DD-PBE0 run on F_O defect in a-In-Zn-O (In/Zn = 1/2), O site, originally CN = 4 with r(O–In) = 2.11, 2.13, 2.26, 2.32 Å (remark: a learned potential made the glass; not checked against measurements; one site in one model; the ion has left its site, so it's more like an interstitial near a neutral vacancy; includes a lasting rearrangement of the glass) finished: transition level below conduction band (+1/-1) = -0.41 eV
DD-PBE0 run on an O vacancy in amorphous Ga-Zn oxide (Ga:Zn = 1:1), 162-atom sample no. 6 (remark: a learned potential made the glass; not checked against measurements) finished: transition level below conduction band (+2/0, between each charge's most stable site) = 0.86 eV
DD-PBE0 run on N_O in amorphous In-Ga-Zn-O (In:Ga:Zn = 5:1:6), O site, originally CN = 4 with r(O–Zn) = 1.91, 1.93, 1.94, 1.98 Å (remark: a learned potential made the glass; not checked against measurements, and a related check on crystals missed; a single hole may be bound too weakly; one site in one model) finished: transition level below conduction band (+1/0) = 1.48 eV, transition level below conduction band (0/-1) = 1.15 eV, transition level above valence band (+1/0) = 1.43 eV, transition level above valence band (0/-1) = 1.76 eV
HISS run on interstitial H in amorphous InGaZnO4, mean over sites (remark: a learned potential made the glass; not checked against measurements; some of its traps are shallow in r2SCAN, and may ionise in a larger cell) finished: transition level below conduction band (+1/-1) = -0.41 eV, transition level below conduction band (+1/-1, after any downhill hop at each charge) = -0.42 eV